Simulation summary

ordered In0.2Ga0.8N [No. 8], neutral Ga vacancy (site 3 of 4), 30-atom cell, from the pure elements
functional: DFT (LDA)
remark: doubtful: it includes the strain energy of another functional's geometry
defect formation enthalpy ΔH_f: 7.67 eV

AgZn7Ga4 [P-3m1], Mg substituting for Ag, 1 in 4
functional: r2SCAN+SOC
density of states within about 0.4 eV of the Fermi energy: 0.257 states/eV per atom

Co2PtCu2(110) surface [No. 71], 4.2 Å film
functional: hybrid DFT (HSE06)
remark: doubtful: it includes the strain energy of another functional's geometry
E_surf: 1.28 J/m^2

Hf3ZrO [No. 221]
functional: DFT (r2SCAN)
formation energy per atom: -1.11 eV atom⁻¹